Simulation summary

Within rev-vdW-DF2, the reaction Sc(acac)* + H* → Sc* + Hacac* on Sc/Si-terminated ScSi(010) (axes c < a < b) (Hacac: acetylacetone (enol), acac: acetylacetonate) (remark: this method puts whole depositions too far uphill; the program warned about an electronic state) is found to have a ΔE_r (each adsorbed species calculated separately) of 2.99 eV. Within LAK on r2SCAN geometries, an O atom (bonded to 1 In and 2 Ga; 2.41 Å from the defect) at interstitial H (charge -1; as a hydroxyl; nearest metals Ga at 2.4 Å, In at 2.7 Å, In at 2.8 Å, Zn at 3.0 Å and In at 3.0 Å) in amorphous 1:1:2 indium-gallium-zinc oxide (remark: such values missed their lab check; a learned potential made the glass; it may ionize in a larger cell; metals trap two of the electrons, and in HSE06 such forms are almost never as stable as charge +1; includes a lasting rearrangement of the glass) is found to have a ¹⁷O C_Q of 5.08 MHz. Within PBE0-D3(BJ)/SMD//B3LYP-D4 with no outer waters, the aqueous conversion of [As(C3H2O4)(OH)4]⁻ (trigonal bipyramidal, singlet, ligand bound by 1 carboxyl O) to [As(C3H3O4)(OH)5]⁻ (octahedral, singlet, ligand bound by 1 carboxyl O, protonated at carboxyl O) (balanced by liquid water; ligand, in any protonation state: malonate) (remark: not checked against measurements) is found to have a standard Gibbs energy change (ΔG°, 25 °C) of 19.6 kJ mol⁻¹. A nearest-neighbor Va_{N}–Sc_{Ga} pair in hexagonal gallium mononitride (spin state with total moment 0 μB for defect charge +1 and 1 μB for defect charge 0) was studied in HSE06 + one-dimensional multiphonon theory (remark: other routes probably dominate; such values missed their lab check badly, and real capture can be far faster), where its σ_n(T = 300 K) for direct multiphonon capture of an electron at a defect of charge +1 equals 2.3e-16 cm², its σ_n(T = 150 K) for direct multiphonon capture of an electron at a defect of charge +1 equals 5.4e-16 cm², its σ_n(T = 450 K) for direct multiphonon capture of an electron at a defect of charge +1 equals 1.4e-16 cm², its electron trapping coefficient at 300 K via direct multiphonon emission, trap charge state +1 prior to capture equals 6e-09 cm³/s and its thermal activation energy of σ_n near 300 K, electron capture at q = +1 equals -0.03 eV. Within transition-state theory on r2SCAN+rVV10, the reaction HfCl4 → HfCl3* + Cl* at a full inhibitor layer of methanesulfonic acid (bound by MeSO3H → CH3SO3* + ½ H2; 6.1 per nm²) on W(110) (clean surface) (lateral cell area 1.48 nm², under 10 Pa of gas) (remark: not checked against measurements; a product has no bond to the surface, and might desorb; an inhibitor lifts off the surface, over an unknown barrier; from a constrained structure, not a true saddle; includes a rearrangement of the surface; the inhibitors move aside, over an unknown barrier; the product can fall back, so it assumes a further step that takes 1 s; with estimated vibrations) is found to have a log10 of the net rate per site in s⁻¹ at 150 °C, ignoring competing reactions of -0.5, a log10 of the net rate per site in s⁻¹ at 250 °C, ignoring competing reactions of -3.1 and a log10 of the net rate per site in s⁻¹ at 350 °C, ignoring competing reactions of -4.8. Ga_{Ti} in titanium disilicide (TiSi2) (space group Fddd) (a < b < c axis setting) was studied in PBEsol + defect scattering theory (remark: not checked against measurements), where its direction-averaged residual resistivity per atomic percent in the dilute limit equals 34.1 μΩ cm per at.%. the gas-phase reaction e + SiFClI → SiClI + F⁺ + 2e was studied in CCSD(T)//ωB97X-D3(BJ) (remark: not checked against measurements), where its 0 K thermochemical limit for the reaction equals 22.00 eV. the reaction SiH2F2* → SiH2F* + F* on Si-terminated tetragonal WSi2(112) was studied in rev-vdW-DF2, where its F–Si distance in the transition state, breaking bond equals 1.83 Å, its imaginary frequency of the transition state (magnitude, rigid slab) equals 147 cm⁻¹, its net Bader charge on the adsorbate in the activated complex equals -0.38 e and its zero-point vibrational energy correction to the forward reaction barrier equals -0.04 eV. Within r2SCAN+rVV10, Si2H6 adsorbed on a free monolayer of MoS2 (coverage 0.72 per nm², intact) is found to have a surface preparation energy (distortion to the adsorption geometry) of 0.00 eV, an E_def(adsorbate) of 0.05 eV, an interaction energy between the distorted adsorbate and distorted surface of -0.32 eV and a nonlocal dispersion contribution to the adsorption energy of -0.23 eV. the dissociative attachment process e + CH3CHFCH3 → H⁻ + CH3CFCH3 in the gas phase (parent molecule: 2-fluoropropane) was studied in r2SCAN-D4//ωB97X-D3(BJ) (remark: not checked against measurements), where its 0 K thermochemical limit for the reaction equals 3.18 eV. interstitial hydrogen near the interface between SiO2 and Si(001) (7.1 Å into the Si from interface 1, bonded to 2 Si at charge +1, bonded to 1 Si at charge -1, Fermi level at the VBM of Si, against H2 molecules) was studied in HISS (remark: one site in one model; its depth differs with its charge; not checked against measurements), where its formation energy (q = -1) equals 2.83 eV. Within r2SCAN+rVV10, the etch step (*O)2Si(OH)2 + HF(g) → (*O)SiF(OH)2 + *OH (HF breaking the Si-O back bond, with a neighbouring group of the surface as the proton's relay) on amorphous SiO2 with 4.1 OH per nm² (at a site where one Si atom starts bonded to O at 1.60, O at 1.63, O at 1.64, O at 1.64 Å, 1.45 nm² cell) (remark: one patch of a glass that a learned potential made; one site of one small amorphous model; the surface is metastable, as it has a lower form) is found to have a ZPE(TS) − ZPE(adsorbed state) of -0.01 eV, a change in zero-point energy from the separated reactants to the transition state of 0.06 eV, a ZPE correction to the adsorption energy before reaction of 0.08 eV and a ZPE(product) − ZPE(separated reactants) of 0.08 eV. Within transition-state theory on optB88-vdW//r2SCAN+rVV10, tricarbonyl(trimethylenemethane)ruthenium adsorbed on a full inhibitor layer of pyridine (bound by pyridine → C5H4N* + ½ H2; 4.6 per nm²) on bare Mo(110) (1.54 nm² cell) (remark: not checked against measurements; with estimated vibrations) is found to have a lg(k_des/s⁻¹), molecular desorption, T = 150 °C of 11.5 and a lg(k_des/s⁻¹), molecular desorption, T = 250 °C of 12.7. Within r2SCAN+rVV10, the reaction Si-C + NH3 → Si-NH2 + H-C of one molecule with one Si-C bond in amorphous Si36N22C28H54 (SiCN:H, [H] = 39 at.%) (at one 1.89 Å bond picked for a low product, with the attacked Si bonded to 1 H, 1 N and 2 C, and the leaving C to 1 H and 3 Si at angles of 90°, 110° and 146° to the bond, in the product) (remark: the glass is a bond-switching model) is found to have an attacked-Si Bader charge of 2.93 e, a Bader charge of the leaving carbon of -1.38 e, a partial charge (Bader) on the molecule's N of -1.61 e and a Bader charge of the transferred hydrogen of 0.01 e. Within HSE06 on r2SCAN geometries, interstitial H (charge 0; as H on metal; nearest metals Zn at 1.8 Å, Zn at 1.8 Å, Ga at 2.9 Å, Ga at 2.9 Å and Zn at 3.2 Å) in amorphous In-Ga-Zn oxide (In:Ga:Zn = 1:3:6) (remark: not checked against measurements; a learned potential made the glass; the structure isn't a minimum in HSE06; this form is never the stable one in HSE06) is found to have a standard deviation σ of the entire In, Ga and H hyperfine pattern in ESR of 16.0 mT, a square root of the second central moment of the full EPR spectrum due to In, Ga and H hyperfine interactions without the nucleus contributing most of 1.6 mT and a participation ratio P of the spin distribution (~150-atom cell, whole cell = 1) of 0.034. The reaction BuSH → C4H9S* + H* (by C-H scission; BuSH = butanethiol) on bare Ru(0001) (1.01 nm² cell, gas at 10 Pa) was studied in transition-state theory on optB88-vdW//r2SCAN+rVV10 (remark: r2SCAN+rVV10 missed its lab check on sticking probabilities; assumes that the H is carried off; with estimated vibrations), where its log10 of the net rate per site in s⁻¹ at 150 °C, ignoring competing reactions equals 4.4, its log10 of the net rate per site in s⁻¹ at 250 °C, ignoring competing reactions equals 4.4, its log10 of the net rate per site in s⁻¹ at 350 °C, ignoring competing reactions equals 4.3 and its log10 of the net rate per site in s⁻¹ at 450 °C, ignoring competing reactions equals 4.3. An In atom (with a share of the trapped electrons; neighbours O at 2.19, 2.31, 2.32 and 2.33 Å; nearest metal In at 2.95 Å; 4.58 Å from the defect) at interstitial H (charge -1; as a hydroxyl; nearest metals In at 2.5 Å, Zn at 2.6 Å, In at 2.6 Å, Ga at 2.8 Å and Zn at 2.8 Å) in melt-quenched amorphous InGaZnO4 (quench rate 3 K/ps) was studied in r2SCAN (remark: such values missed their lab check, which had only other elements; a learned potential made the glass; it may ionize in a larger cell; metals trap two of the electrons, and in HSE06 such forms are almost never as stable as charge +1; the sign means little, as η is near 1), where its C_Q(¹¹⁵In) equals 336 MHz and its asymmetry parameter η of the electric field gradient tensor equals 0.89. surface decomposition of RuCl(CO)2* to Ru(CO)2* + Cl* on the Al termination of RuAl(100) was studied in RPBE//rev-vdW-DF2, where its forward activation barrier from the adsorbed reactant equals 0.15 eV. Within r2SCAN, Cr_{i} in α-trisilicon tetranitride (remark: this charge state isn't settled) is found to have a Bader charge on Cr for defect charge state q = -2 of 0.06 e. The reaction Hf-O + H2O → Hf-OH + H-O of one molecule with one Hf-O bond in amorphous HfSiO4 (at one 2.24 Å bond picked as typical, with the attacked Hf bonded to 6 O, and the leaving O to 1 Si and 2 Hf at angles of 104° and 127° to the bond) was studied in PBE0-D3(BJ) on r2SCAN+rVV10 geometries (remark: a learned potential made the glass), where its calculated band gap E_g at Γ of the pristine host (no molecule present) equals 6.71 eV and its calculated cell bandgap at the Γ point with the molecule adjacent, prior to reaction equals 6.75 eV. gaseous Rh(PF3)⁺ (triplet, cation of: (trifluorophosphine)rhodium) was studied in ωB97X-D3(BJ), where its net Hirshfeld charge on the Rh atom equals 0.68 e, its PF3 ligand charge (Hirshfeld) equals 0.32 e, its Hirshfeld atomic spin population of rhodium equals 1.91 and its Hirshfeld spin population on the trifluorophosphine ligand equals 0.09. the gas-phase dissociation LiMe⁻ → Li + CH3⁻ was studied in ωB97M-V//ωB97X-D3(BJ) (remark: not checked against measurements; more diffuse functions might bind the anion more), where its dissociation energy at 0 K equals 2.23 eV. An In atom (bonded to 6 O; 3.87 Å from the defect) at interstitial H (charge -1; as H on metal; nearest metals In at 1.8 Å, Ga at 1.9 Å, Ga at 3.2 Å, In at 3.3 Å and Ga at 3.7 Å) in amorphous In-Ga mixed oxide with a molar In-to-Ga ratio of 1:2 was studied in HSE06 on r2SCAN geometries (remark: such values missed their lab check, which had only other elements; a learned potential made the glass; usually not the lowest form at this charge), where its C_Q(¹¹⁵In) equals 173 MHz. Mg-doped wurtzite AlN with 6.25% cation substitution and compensating N vacancies on 2.08% of N sites (0 GPa, Al45Mg3N47 quasirandom supercell, single configuration, one polar domain) was studied in r2SCAN (remark: the same calculation in r2SCAN+rVV10 missed its lab check), where its piezo coefficient d33 equals 6.1 pm/V, its piezo coefficient d31 equals -2.4 pm/V, its piezo coefficient d15 equals -2.8 pm/V and its d33,f with in-plane substrate clamping, along c equals 4.66 pm/V. Within B2GP-PLYP-D3(BJ)//ωB97X-D3(BJ), the gas-phase dissociative electron attachment e⁻ + PtHMe3 → PtHMe2⁻ + CH3 (remark: not checked against measurements) is found to have a 0 K thermochemical limit for the reaction of -0.18 eV. Within scalar-relativistic Hartree-Fock, a single gas-phase pair of neutral C and Ar atoms (lowest electronic state found, relative to the separated-atom limit) (remark: not checked against measurements) is found to have a potential energy of interaction with the atoms 2.4 Å apart of 0.312 eV. atomic H adsorbed on clean Ag(111) (adsorbate surface density 0.87 × 10¹⁸ m⁻²) was studied in r2SCAN+rVV10 (remark: this method missed its lab check), where its binding energy to the surface (negative if bound) equals -2.23 eV and its adsorption energy relative to ½ H2 equals 0.11 eV. P on N's site in ScAl7N8 (space group Cm) (an ordered alloy, on the 2a site with 4 Al neighbours at a mean 1.94 Å, in the growth that favours it most, with chemical potentials relative to the elements of -2.08 eV for P and -3.05 eV for N) was studied in r2SCAN with HSE06 band edges + a polaron self-interaction correction (remark: the host itself is unstable; the chemical potentials are unsure; not checked against measurements), where its defect formation energy of the +1 charge state for E_F at the valence band edge equals 0.94 eV. the reaction CHCHCHCCH* → CHCHCH* + CHC* on Si-terminated MnP-type RhSi(011) (axes b < a < c) was studied in RPBE//rev-vdW-DF2, where its forward activation barrier from the adsorbed reactant equals 1.26 eV. HgIn (space group R-3m) (crystal structure from r2SCAN) was studied in LAK + Boltzmann transport with a constant mean free path (remark: not checked against measurements), where its three-axis-averaged transverse orbital Δρ/ρ(0) at Bℓ = 100 T nm (ℓ the mean free path) equals 1.1 %, its three-axis-averaged transverse orbital Δρ/ρ(0) at Bℓ = 1000 T nm (ℓ the mean free path) equals 28 %, its orbital Δρ_∥/ρ_0 averaged over three axes at Bℓ = 100 T·nm equals 0.63 % and its orbital Δρ_∥/ρ_0 averaged over three axes at Bℓ = 1000 T·nm equals 20 %. Within r2SCAN + harmonic transition-state theory, a Si dangling bond (backed by two Si and one Ge, a model of the Pb1 centre) near the interface of SiO2 layer on Si0.75Ge0.25(001) strained to match silicon in-plane (1.0 Å into the Si0.75Ge0.25 from interface 1, total charge 0, reaction: Si-H + H2O → Si-OH + H2) (remark: one path at one site in one model; the products have a lower arrangement; only H's modes are counted; no tunnelling; not checked against measurements) is found to have a hydrogen/deuterium rate ratio of the back reaction at 125 °C of 2.2 and a hydrogen/deuterium rate ratio of the back reaction at 400 °C of 2.1. Within harmonic transition-state theory on RPBE//rev-vdW-DF2, Al(N(CH3)2)Cl* → AlCl* + N(CH3)2* on the Al-terminated Al3Ta(110) surface is found to have a decadic logarithm of the forward rate coefficient in s⁻¹ at 200 °C of 2.2, a decadic logarithm of the forward rate coefficient in s⁻¹ at 300 °C of 4.1, a decadic logarithm of the forward rate coefficient in s⁻¹ at 400 °C of 5.5 and a common logarithm of the rate constant of the back reaction in s⁻¹ per site, at 300 °C and unit coverages of 9.1.